DFT results

Within DD-r2SCAN, the Co interstitial (Coᵢ) in monoclinic HfO₂ (total spin moment of 2 μB in the +1 charge state and 1 μB in the 0 charge state, with a metastable structure in the 0 charge state) (remark: a lower electronic state was found; the carrier changes its orbital on the way; from an extrapolated curve; such barriers missed their lab check, and real ones can be far lower) is found to have a classical electron-capture energy barrier from the crossing of the configuration-coordinate curves, initial charge +1 of 0.00 eV.